Calculated properties

[HISS] 4H-SiC [P63mc], Ti on Si's site next to a vacancy of Si, on the hexagonal site of Si and the quasi-cubic site of Si, net spin 2 μB at charge 0 and 3 μB at charge -1, in a metastable form at charge 0 (remark: the same atoms are lower as another defect; may be a broken-symmetry spin state; the spin is unsure; the pair isn't bound at some charges; such barriers missed their lab check, and real ones can be far lower): ΔEb for hole capture, q = -1 (classical, from potential energy curves along the configuration coordinate) = 0.91 eV, activation barrier for capture of a hole at charge -1, Marcus model = 1.03 eV
[RPBE on rescaled rev-vdW-DF2 geometries] substitutional Sc at the Rh site 2.3 Å below the Al/Rh-terminated RhAl(110) surface (remark: the same calculation in rev-vdW-DF2 missed its lab check on pure metals): substitution energy of Sc for Rh relative to bulk Sc and bulk Rh = 1.41 eV, energy of segregation from the corresponding site 4.3 Å deep to this site (negative if favorable) = -0.89 eV
[PBE0-D3(BJ) on r2SCAN+rVV10 geometries] vitreous MgAl2O4, one Ne atom, lowest-energy site in one cell, centered 2.33 Å from the nearest atom of the pristine glass, shortest contact Ne–O 2.49 Å (remark: not checked against measurements; a learned potential made the glass): ΔE_sol (free gas → dissolved state, negative if exothermic) = 0.65 eV
[r2SCAN ΔSCF on r2SCAN+rVV10 geometries] AlN(10-10), with one NH2 on each top Al and one H on each top N, C atom (in C6H18N3Sn; bonded to 3 H and N; one of 6 alike) of the adsorbed product of the step N-H* + Sn(NMe2)4 → N-Sn(NMe2)3* + HNMe2, coverage 1.08 per nm² (remark: its lab check passed, but had no case like this; the product may have lower forms): C 1s binding energy (referenced to the vacuum level of the adsorbate-free surface, calibrated to one measured line) = 289.30 eV
[PBEsol on rescaled r2SCAN geometries] Mo [Im-3m], W_Mo-H_i pair, cell with 108 lattice sites, defect–defect distance 2.88 Å, 2 bridging host atoms, H 4-fold coordinated to Mo (remark: not checked against measurements): Eb (positive if bound) = -0.013 eV
[LC-ωPBE-D3(BJ)/SMD//B3LYP-D4] Si-Si bond rupture of SiF2-Si under attack by water (with help from H3PO4) in aqueous solution, on an edge of a ten-atom cage of silicon with H caps, as on a (100) face (cluster model), 3 extra explicit H2O, [etchant] = 1 M, associative pathway (remark: this method missed its lab check; the change with temperature is unreliable): log10 of the Eyring rate constant per bond (s⁻¹) at 80 °C and 1 M etchant = -2.8, log10 of the Eyring rate constant per bond (s⁻¹) at 160 °C and 1 M etchant = -2.0
[DD-PBE0 on HSE06 geometries] wurtzite GaN [P63mc], (In_{Ga} + V_{Ga}) complex, charge -1, spin 1, about Cs symmetry, nucleus: Ga with 4 N at 1.92 to 1.95 Å, 1.92 Å from the atom with the most spin, mean of 2 alike (remark: the isotropic part lacks core polarization): gallium-69 contact hyperfine constant = -48.6 MHz, ⁶⁹Ga anisotropic hyperfine parameter b (A∥ = a + 2b) = 0.45 MHz
[PBEsol on r2SCAN geometries] MoSi2 [I4/mmm], Cd_{Si} center, element-rich limits at μi = μi(pure element) or where a vacancy formation energy reaches zero, other compounds neglected (remark: not checked against measurements; may not be converged with the cell's size): heat of solution of bulk cadmium at the Mo-rich limit = 1.82 eV, heat of solution of bulk cadmium at the Si-rich limit = 2.72 eV
[optB88-vdW//rev-vdW-DF2] hfac (hexafluoroacetylacetonate) H-loss step Ir(hfac)(CO)2* → Ir(CF3C(O)CC(CF3)O)(CO)2* + H* on Ir(111) precovered with 11.2 Al per nm², 1.61 nm² cell, hfac: hexafluoroacetylacetonate (remark: the same calculation in rev-vdW-DF2 missed its lab check on clean surfaces' barriers; the surface itself rearranges; the layer rearranges into a higher form than its reference, and a lower one may exist; the search may have missed a lower arrangement of the layer; only an estimate, as no saddle converged; further bonds break past the saddle): transition-state level on the energy profile, with the gas-phase reactant as zero = -3.61 eV
[r2SCAN meta-GGA] V_O near the interface of m-ZrO2 (001) over amorphous SiO2, m-ZrO2, d = 0.5 Å from interface 2, site with 1 Si and 2 Zr neighbours (remark: one site in one model; shallow levels aren't counted; a nearby site is lower; a lower state of another sort isn't counted): thermodynamically stable charge state at EF = E_VBM of monoclinic ZrO2 = 2 e, equilibrium charge state q for EF at the monoclinic ZrO2 CBM = 0.00 e
[r2SCAN+rVV10] P21/c Hf0.5Zr0.5O2 with 18.8% of the cations replaced by Ho, charge-balanced by O vacancies at 4.69% site concentration, zero stress, one Hf13Zr13Ho6O61 special quasirandom structure (SQS) (remark: not checked against measurements): tr(ε∞)/3 = 4.53
[r2SCAN on HSE06 geometries] low quartz (SiO2), (Ga_{Si} + Ga_{Si}) complex, charge -1, spin 1/2, about C1 symmetry, nucleus: Si with 4 O at 1.58 to 1.63 Å, 3.62 Å from the atom with the most spin: atomic spin population (Voronoi partitioning) = 0.000 electrons
[RPBE on r2SCAN geometries] Ru2Al3 [I4/mmm], Si diffusion via vacancies, substituting for Al, as a complex with a vacant Al site (remark: not checked against measurements; activation energies built on it missed their lab check): migration barrier within the (001) plane = 1.20 eV, upper bound on the barrier to 3D long-range migration, Em = 3.14 eV, highest transition-state energy among the impurity hops, referenced to the ground-state impurity–vacancy complex = 1.20 eV
[PBEsol on r2SCAN geometries] Ti2AlC [P63/mmc], Bi migration by the vacancy mechanism, on Al's site, paired with a vacancy of Al (remark: not checked against measurements): binding energy of the solute–vacancy pair (positive values mean binding) = 0.24 eV
[HSE06 ΔSCF] SiO2 on Si0.75Ge0.25(001) strained to Si, O atom (bonded to 2 Si at 1.61 to 1.67 Å with an angle of 131°; 3.1 Å from the defect's centre; 1.5 Å into the amorphous SiO2 from the interface) at a Si dangling bond (backed by two Si and one Ge, a centre of the Pb family) (charge -1; 0.7 Å into the Si0.75Ge0.25 from the interface) in a stack (remark: atoms' shifts narrowly missed their lab check; one small model of the interface; the alloy is an ordered stand-in): ΔEB(O 1s) referenced to the average line position inside the a-SiO2 layer without the defect = -1.51 eV
[r2SCAN meta-GGA] O-deficient site (V_O) with added H close to the a-La2O3/a-SiO2 interface, 1.8 angstroms inside the La2O3 (amorphous) from interface 1 (remark: one site in one model; a metastable level in HSE06; the glass itself may hold the carrier; the passivant doesn't stay bonded at the defect; a nearby site is lower; a lower state of another sort isn't counted; includes a wider rearrangement of the stack; an unsure charge correction; the same calculation in HSE06 missed its lab check): defect level (+3/+2) above EV of a-La2O3 = 3.51 eV